First-principles data

With TM, we obtain for the Sb$_{\mathrm{Bi}}$ defect (site 1 of 2) in orthorhombic Bi$_2$Ba$_2$O$_7$ [Imma] (1 of 8 replaced) (remark: doubtful: it includes the strain energy of another functional's geometry) a substitution energy E$_{sub}$ of -2.35 eV. With PET-MAD-S 1.6 (machine-learned potential), we obtain for orthorhombic AlV$_2$Ti$_3$ [Cmmm] (remark: doubtful: it relaxed to a cell whose proportions differ from the given one's by over 8%) a bulk modulus B$_0$ of 118 GPa. Calculations on the V$_{\mathrm{Nb}}$[0] defect (site 2 of 7) in orthorhombic W$_3$Nb$_{13}$ [Amm2] (Nb-rich environment, 32 atoms per supercell) with DFT-HSE06 (remark: doubtful: it includes the strain energy of another functional's geometry) yield an energy of formation of 3.12 eV. With DFT-PBEsol, we obtain for the tetragonal Pd$_5$Rh(110) surface [P4/mmm] (film thickness 3.9 Å) (remark: doubtful) an electronic density of states near the Fermi level (within about 0.2 eV) of 2.067 states/eV per atom. Calculations on the Au$_{\mathrm{Cd}}$ defect (site 4 of 4) in rhombohedral ordered Cd$_{0.8}$Zn$_{0.2}$S$_{0.8}$Te$_{0.2}$ [R3m] (1 of 16 replaced) with HSEsol yield a calculated largest energy gap near the Fermi level of 0.933 eV and a calculated energy separation between the highest filled and lowest empty states of 0.000 eV. Calculations on the Bi$_{\mathrm{Si}}$ defect in orthorhombic ZnCu$_2$SiS$_4$ [Pmn2$_1$] (1 of 4 replaced) with r2SCAN+rVV10 yield a net spin magnetic moment per cell of 1 μ_B and a maximum site-projected spin moment of 0.124 μ_B. With HISS, we obtain for the Sn$_{\mathrm{S}}$ defect in stannite ZnCu$_2$GeS$_4$ [I-42m] (12.5% Sn doping) a calculated largest energy gap near the Fermi level of 0.447 eV and a calculated energy separation between the highest filled and lowest empty states of 0.447 eV. In the lab, undoped ZnCu2GeS4 (stannite, I-42m) shows a band gap of 2.25 eV (300 K, direct). With DFT-HSE06, we obtain for the tetragonal Ag$_5$F$_4$Br(100) surface [I4/m] (film thickness 7.8 Å) (remark: doubtful: the cells may differ in a second way, such as a distortion that only some of them made, so their differences needn't come from the stated change) a surface energy of 0.23 J m-2. With DFT-PBEsol, we obtain for a neutral Sb-on-Br antisite in Sr3SbBr3 [Pm-3m] (28-atom cell) (remark: doubtful: the moment doesn't fit the electron count, so bands are partly filled on this k-mesh) a calculated largest energy gap near the Fermi level of 0.936 eV and a calculated energy separation between the highest filled and lowest empty states of 0.000 eV. Calculations on monoclinic Al$_2$Ti$_8$CN$_3$O$_2$ [Cm] with MACE-MPA-0 (machine-learned potential) yield a modulus of rigidity (Hill average) of 83.91 GPa, a modulus of elasticity (Hill average) of 212.1 GPa, a maximum zone-centre vibrational frequency of the computational cell of 587.2 cm⁻¹, an E$_{mix}$ (ref. Ti$_4$AlC$_2$O and Ti$_4$AlN$_2$O, both P-6m2) of -3.868 meV/atom, a Voigt-Reuss-Hill Poisson ratio ν$_{VRH}$ of 0.264 and a longitudinal sound speed in the polycrystalline material of 7.431 km s⁻¹. Calculations on Cu substituting for Mg (site 2 of 2) in Mg5Zn3O8 [I4/mmm] (1 in 10) with DFT-r2SCAN yield a substitution energy E$_{sub}$ of 4.83 eV. With r2SCAN+D3(BJ)-ATM, we obtain for the Ca$_{\mathrm{Cd}}$ defect in chalcopyrite SnCdP$_2$ [I-42d] (1 of 8 replaced) a substitution energy E$_{sub}$ of -1.26 eV.